[ωB97M-V//PBE0-D3(BJ)] gas-phase reaction Hf(OEt)4 + HF → HfF(OEt)3 + EtOH (remark: not checked against measurements): reaction enthalpy at 298 K = -47.9 kJ/mol, ΔrG (298 K, 1 bar) = -53 kJ/mol, ΔrG (500 K, 1 bar) = -59 kJ/mol, ΔrG (700 K, 1 bar) = -65 kJ/mol
[PBE0-D3(BJ)//ωB97X-D3(BJ)] exchange reaction MoF6(g) + SiH2Cl2(g) → MoClF5(g) + SiH2ClF(g) (remark: not checked against measurements): enthalpy of reaction at 298 K = -14.4 kJ/mol
[optB88-vdW//PBE0-D3(BJ)] gas-phase reaction SiH3I → SiH3 + I (remark: not checked against measurements): reaction enthalpy at 298 K = 292.6 kJ/mol
[ωB97M(2)//PBE0-D3(BJ)] gas-phase reaction CH2CHI → C2H2 + HI (remark: not checked against measurements): reaction enthalpy at 298 K = 127.0 kJ/mol
[CCSD(T)//PBE0-D3(BJ)] gas-phase reaction Sb(NHMe)3 → SbH(NHMe)2 + HN=CH2 (remark: not checked against measurements): reaction enthalpy at 298 K = 115.8 kJ/mol
[PW6B95-D3(BJ)//ωB97X-D3(BJ)] protonolysis reaction SiHCl3(g) + CH3CH(CH3)OH(g) → SiHCl2OCH(CH3)2(g) + HCl(g): enthalpy of reaction at 298 K = -27.5 kJ/mol
[PW6B95-D3(BJ)//ωB97X-D3(BJ)] gas-phase silylation IrCp(CO)2 + SiH4 → Ir(SiH3)(CO)2 + CpH (remark: not checked against measurements): enthalpy of reaction at 298 K = 143.2 kJ/mol
[r2SCAN+rVV10//PBE0-D3(BJ)] gas-phase reaction CF2CCHC(CF2)OH → CF2CCC(CF2)OH + H (remark: not checked against measurements): reaction enthalpy at 298 K = 357.5 kJ/mol